Simulation summary

With harmonic transition-state theory on optB88-vdW//rev-vdW-DF2, we obtain for the reaction IrCp(CO)2* + O* → Ir(CO)2* + cyclo[CH(O)CHCHCHCH]* on Ir(111) precovered with 5.0 O per nm² (surface cell area 1.61 nm²) (remark: the same calculation in rev-vdW-DF2 missed its lab check on clean surfaces' barriers; an adsorbate's ring lies on the surface, and has nearly left its metal; the barrier may be too low, as DFT didn't follow the whole path; DFT didn't follow the whole path; may be too fast, as any rise to the separated fragments isn't counted) a log10 of the forward rate constant in s⁻¹ (200 °C, per site at unit coverages) of 0.5, a log10 of the forward rate constant in s⁻¹ (300 °C, per site at unit coverages) of 2.8 and a log10 of the forward rate constant in s⁻¹ (400 °C, per site at unit coverages) of 4.5. With HSE06, we obtain for Rh on Ga's site in GaAl3P4 in P-43m (an ordered alloy) (remark: a charge may not be stable) a highest stable charge of 2 e and a lowest stable charge of -2 e.